Calculated properties

crystal, case, method, remark, result
Pca2_1 ZrO2 (111) slab in vacuum (5 cation layers), "polar axis along c, 1 H2O adsorbed on each surface per 46 Å² cell", LDA on r²SCAN+rVV10 geometries, not checked against measurements; includes the effect of the field from its faces' net charge; it may have no barrier to the lower form; only metastable, "surface excess energy per unit area relative to the parent crystal and gaseous H2O at 0 K, averaged over both sides 0.848 J m-2; ΔE vs. bulk m-phase (P21/c) and free H2O at 0 K 282.2 meV per cation"
Pca2_1 HfO2 (011) slab in vacuum (8 cation layers), "c as the polar axis, 1 O removed from each side per 37 Å² cell, 2 Cl added for every O removed", one-shot HSE06 on r²SCAN+rVV10 orbitals and geometries, not checked against measurements; includes the effect of the field from its faces' net charge; it may have no barrier to the lower form; only metastable, "area-normalized excess energy ΔE/2A (average of both faces, relative to the crystal and free HCl and H2O at 0 K) 0.745 J m-2; formation energy relative to bulk monoclinic P21/c and gas-phase HCl and H2O at 0 K 287.7 meV per cation"